DFT results

compound  space group  system  functional  result
(0 0 1) Ge2Te2S surface  Cmc21  TeS-terminated, with Ge beneath  r2SCAN+rVV10  WF 4.8 eV
Ga2GeSe  I-42d  Se_{Ga}  DFT-HSE06  (+1/0) defect level above the top of the valence band 0.24 eV; donor ionization energy (+1/0) 0.96 eV; acceptor ionization energy (0/−1) 0.56 eV; (0/−1) defect level below the bottom of the conduction band 0.64 eV
Ag2InAlTe4  I-4  (110) surface, ending in AgAlTe2 over Te, from the bulk band edges  r2SCAN+rVV10  ionization potential 5.3 eV
Ba1.9Sr1.1V2O8  R-3m  configurationally random alloy  DFT-r2SCAN  mean nearest-neighbour Sr–O distance 2.76 Å; mean nearest-neighbour Ba–O distance 2.84 Å